DFT results

| formula | space group | case | theory | remark | result |
|---|---|---|---|---|---|
| Be2CaMgTe4 | I-4 | - | HSE06 | - | calculated least direct gap 2.56 eV |
| CaGa3NiY | I-4m2 | - | PBEsol | - | formation energy -0.61 eV/atom |
| Zn3TeO4F4 | P2/c | - | DD-r²SCANH with spin-orbit coupling | - | calculated band gap 5.13 eV |
| C4NTi3W2(01-12) surface | R-3m | - | r2SCAN | on (01−12), next to C and W | barrier to splitting adsorbed N2 in r2SCAN 1.62 eV; barrier to splitting gaseous N2 in r2SCAN 0.42 eV; energy of N2's fragments side by side in r2SCAN -1.72 eV; transition-state energy for splitting N2 in r2SCAN 0.42 eV |
| Bi3OTl5 | I4/mcm | - | r²SCAN+rVV10 | - | density 10.75 g/cm³; energy above competing phases 146 meV/atom; cohesive energy 2.60 eV/atom; states at Fermi level 0.54 per eV per atom |
| Zr2N | I41/amd | (001) surface | r²SCAN+rVV10 | - | work function 3.34 eV |
| Fe3NbNiSc(10-11) surface | R3m | - | r2SCAN | - | surface energy 2.22 J/m2 |
| ordered CdTe0.25Se0.75 | Pmm2 | - | HSE06 | - | calculated least direct gap 1.28 eV; calculated band gap with spin-orbit coupling 1.14 eV |
| TaW8 | R-3 | - | r2SCAN | - | bulk modulus 307 GPa |
| Al7Cu24Sn | I4/mmm | - | r2SCAN | - | magnetic moment 0.00 μB/atom |
| K14O24Pb17(011) surface | P1 | - | r2SCAN | - | surface energy 0.36 J/m2 |
| N13Nb14Pt2 | R3m | - | r2SCAN | - | volume 11.4 Å³/atom |
| Mn3O8Zn2 | P4332 | - | HSE06 | - | calculated band gap 3.61 eV |
| Hf2N3Rb | P-3m1 | - | r2SCAN | - | volume 14.4 Å³/atom |
| Ba5Sc6O14 | Cmc21 | - | r2SCAN | - | density 4.26 g/cm³; energy above competing phases 128 meV/atom; cohesive energy 6.33 eV/atom |
| GdO16PaZr6 | P1 | - | r2SCAN | - | bulk modulus 156 GPa |